DFT results

Within r2SCAN+rVV10, a single N adatom on bare CoSi2(111), ending in a Si-Co-Si trilayer is found to have a distance to the nearest Si atom (at the easiest hop's saddle) of 1.74 Å, a height above the clean surface's outermost atom (at the easiest hop's saddle) of -0.17 Å, a Bader charge (at the easiest hop's saddle) of -1.91 e and a magnitude of its Hirshfeld spin moment (at the easiest hop's saddle) of 0.00 μB.

a single W adatom on F-terminated Si(111) (one F per surface Si atom) was studied in r2SCAN+rVV10 (remark: a lower site may have been missed; an idealized termination), where its distance to the nearest Si atom (at the easiest hop's saddle) equals 2.38 Å, its height above the clean surface's outermost atom (at the easiest hop's saddle) equals -0.09 Å and its magnitude of its Hirshfeld spin moment (at the easiest hop's saddle) equals 3.20 μB.